compound & case & method & remark & result \\
\hline
aluminum substituted for scandium at the coincidence interface of Al$_3$Sc(111) and oxygen-terminated alpha-quartz SiO$_2$(0001) & substituting on the most compressed Sc site, one antisite atom per 0.87 nm², matched at 3:4 surface cells, rotated by 30°, SiO2 strained by 1.7% and 1.7% & DFT (r2SCAN) & not checked against measurements; an idealized interface, with no sites tried inside the SiO2; the partner has distorted; a lower structure may exist; the antisite atom relaxes over 1 Å off that site & solute segregation energy, referenced to a substitutional site in bulk Al$_3$Sc (negative values favour segregation) -1.11 eV \\
P_Al at the Σ5 (210)[001] STGB in L1₂ Al$_3$Sc & one segregated atom for every 1.12 nm² of boundary & RPBE & not checked against measurements & minimum segregation energy over all sites, relative to a substitutional site in bulk Al$_3$Sc (negative if bound) -0.86 eV \\
Si-for-Sc substitution at the CSL interface of Al$_3$Sc(111) and WC-type TaN(0001) (N-terminated) & area per solute 0.87 nm², supercell with 1:4 surface cells, rotation angle 0°, in-plane strains in TaN of -1.6% and -1.6% & DFT (PBEsol) & not checked against measurements; an idealized interface, with no sites tried inside the TaN & minimum segregation energy over all sites, relative to a substitutional site in bulk Al$_3$Sc (negative if bound) -0.65 eV \\
Cu substituting for Sc at the coincidence interface of Al3Sc(111) with two sheets of graphene & a single solute atom per 0.87 nm², 3:16 in-plane cell ratio, misoriented by 30°, graphene strained 1.8%/1.8% & r²SCAN+rVV10 & not checked against measurements; an idealized interface, with no sites tried inside the graphene & minimum segregation energy over all sites, relative to a substitutional site in bulk Al$_3$Sc (negative if bound) -0.61 eV \\
Cl on the Al site at the coincidence interface between Al$_3$Sc(111) and Ti-terminated TiN(111) & area per solute 0.87 nm², supercell with 1:4 surface cells, rotation angle 0°, in-plane strains in TiN of -3.4% and -3.4% & RPBE & not checked against measurements; an idealized interface, with no sites tried inside the TiN & minimum segregation energy over all sites, relative to a substitutional site in bulk Al$_3$Sc (negative if bound) -0.36 eV \\
atom of chlorine replacing aluminum at the coincidence interface joining the (111) face of Al$_3$Sc to the (0001) face of ruthenium & A = 0.87 nm² per solute, coincidence lattice of 3:13 surface meshes, azimuthal rotation 16.1°, Ru strained by 2.7% and 2.7% & DFT (r2SCAN) & not checked against measurements; an idealized interface, with no sites tried inside the Ru; the two sides sheared, so it depends on the coverage & minimum segregation energy over all sites, relative to a substitutional site in bulk Al$_3$Sc (negative if bound) -1.09 eV \\